DFT results

Q: What does r2SCAN give for rhombohedral silver hexafluoroantimonate(V) in R-3, rhombohedral (remark: doubtful: it relaxed to a cell whose proportions differ from the given one's by over 8%; without LO-TO splitting)?
A: The top optical phonon is 631 cm-1.

Q: What does HISS give for rhombohedral RbBrF2 in R-3m, rhombohedral (-1.5% (0001) biaxial strain) (remark: without LO-TO splitting)?
A: The top optical phonon is 494 cm-1.

Q: What does HSE06 give for Sr2HfO4 in Pbam (+3% biaxial strain in the (001) plane) (remark: without LO-TO splitting)?
A: The top optical phonon is 616 cm-1.

Q: What does PET-MAD-S 1.6+D3(BJ) (machine-learned potential) give for Cd5Hg3S8 in P3m1 (-3% biaxial strain in the (0001) plane) (remark: without LO-TO splitting)?
A: The top optical phonon is 322 cm-1.

Task: estimate the r2SCAN result for LaAg5 in F-43m (remark: without LO-TO splitting).
Answer: top optical phonon 225 cm-1

Task: estimate the PBEsol result for monoclinic ordered Sr2Sn0.5Ge0.5O4 in C2/m, monoclinic (remark: without LO-TO splitting).
Answer: top optical phonon 770 cm-1

Task: estimate the r2SCAN result for orthorhombic AlAuOSe in Cmme, orthorhombic (remark: without LO-TO splitting).
Answer: top optical phonon 571 cm-1

Q: What does PET-OMat-S (machine-learned potential) give for orthorhombic ordered YFe2Si1.5Ge0.5 in Amm2, orthorhombic (+1.2% (001) biaxial strain) (remark: without LO-TO splitting)?
A: The top optical phonon is 409 cm-1.